Calculated properties

Crystal  System  Theory  Remark  Thermodynamically stable charge state for E_F at the GaN valence band maximum [e]  Stable charge state at the CBM of GaN [e]
N vacancy with added OH near the interface of Si3N4 on the polar faces of GaN  depth 1.2 Å in a-Si3N4 from interface 1 with the Ga face (0001) of GaN  HISS  one site in one model; shallow levels aren't counted; the passivant doesn't stay bonded at the defect  2  0.00
nitrogen dangling bond with three Ga neighbours plus an added F atom, near the interface of SiO2 grown on the polar faces of GaN  1.1 Å inside GaN from interface 2, SiO2/GaN on the (000-1) N face  DFT-r2SCAN  one site in one model; shallow levels aren't counted; a lower structure may be missing; the passivant doesn't stay bonded at the defect; the defect moves or rebonds away from this site  0.00  -2
O on N's site with added H near the interface of Al2SiO5 on GaN(0001)  4.1 Å into the GaN from interface 1, the Ga face, (0001), of GaN against Al2SiO5  DFT-r2SCAN  one site in one model; shallow levels aren't counted; its depth differs with its charge  2  0.00
Ga-site vacancy close to the HfO2/GaN(0001) interface  in GaN, 6.1 Å from interface 1 (GaN (0001), Ga face, against HfO2), 4 N neighbours  HISS  one site in one model; shallow levels aren't counted; the defect moves or rebonds away from this site  3  -3